Computed values

[r²SCAN ΔSCF on r²SCAN+rVV10 geometries] pristine surface of amorphous InGaZnO4, surface In atom (bonded to 4 O, and to F of the adsorbate; 1.2 Å below the adsorbate-free surface's top heavy atom) beside reacted ClF3 (split into ClF2 (on In and O) and F (on Zn)), coverage 0.86 × 10¹⁴ cm⁻² (remark: its lab check passed, but had no case like this; one small patch, and a learned potential made the glass; other products may be lower): XPS chemical shift of In 3d5/2 from the substrate component = 0.77 eV, ΔBE_initial(In 3d5/2) vs. substrate peak = 0.59 eV, final-state contribution to the In 3d5/2 core-level shift relative to the substrate peak = 0.18 eV